Si [P6₃/mmc, No. 194], hexagonal-diamond structure, in tension along [0001], other stresses relaxed | RPBE | true tensile stress (at 15% tensile strain) 18.1 GPa | true tensile stress (at 17.5% tensile strain) 18.5 GPa | true tensile stress (at 20% tensile strain) 18.2 GPa | true tensile stress (at 22.5% tensile strain) 17.2 GPa
Sn [I41/amd], white-tin-type structure, in tension along [110], other stresses relaxed | RPBE | true tensile stress (at 1% tensile strain) 0.54 GPa | true tensile stress (at 2.5% tensile strain) 1.29 GPa | true tensile stress (at 5% tensile strain) 2.26 GPa | true tensile stress (at 7.5% tensile strain) 2.92 GPa | true tensile stress (at 8.8% tensile strain) 3.10 GPa | true tensile stress (at 10% tensile strain) 3.18 GPa
RuSi [Pm-3m], in uniaxial strain normal to (100), lateral lattice held | RPBE (remark: past the first instability in r2SCAN) | true tensile stress (at 48% tensile strain) 41.6 GPa
ZrN [Fm3̄m, No. 225], under uniaxial strain perpendicular to (100), in-plane lattice parameters fixed | RPBE (remark: past the first instability in r2SCAN) | true tensile stress (at 12% tensile strain) 28.1 GPa | true tensile stress (at 13.1% tensile strain) 28.2 GPa | true tensile stress (at 15% tensile strain) 27.8 GPa | true tensile stress (at 18% tensile strain) 26.6 GPa
Ru [P6₃/mmc, No. 194], ordered alloy formed by replacing 1 out of every 16 Ru atoms with Ta, P6̄m2 Ru₁₅Ta cell, zero net charge, [0001] tensile loading, transverse and shear stresses relaxed | GGA-PBEsol | true tensile stress (at 12.5% tensile strain) 41.7 GPa | true tensile stress (at 15% tensile strain) 40.5 GPa
ZrO2 [P42/nmc], tetragonal structure, in tension along [110], other stresses relaxed | RPBE | true tensile stress (at 1% tensile strain) 3.54 GPa | true tensile stress (at 2.5% tensile strain) 8.70 GPa
Co [P6₃/mmc, No. 194], under uniaxial strain perpendicular to (112̄0), in-plane lattice parameters fixed | r²SCAN (remark: past the peak, where the crystal may have given way) | true tensile stress (at 4.9% tensile strain) -3.55 GPa
RuO2 [P42/mnm], rutile-type structure, in tension along [110], other stresses relaxed | RPBE | true tensile stress (at 1% tensile strain) 3.79 GPa | true tensile stress (at 2.5% tensile strain) 8.98 GPa